Calculated properties

r²SCAN molecular dynamics predicts that the recoil ejection of SiBr from the surface of Br-substituted H:Si(100)-(2×1) (5.1 Br/nm² replacing H, originally one H per dimer atom) (recoil: 17.54 eV to whole SiBr, direction: outward normal, Si-Si bonds to surface: 3, depth of group's Si below highest atom: 2.08 Å, cell: 1.18 nm², temperature: 0 K, one trajectory) has a vertical displacement of SiBr at 76.58 fs of 3.52 Å, a vertical displacement of SiBr at 89.65 fs of 4.03 Å and a vertical displacement of SiBr at 102.85 fs of 4.52 Å.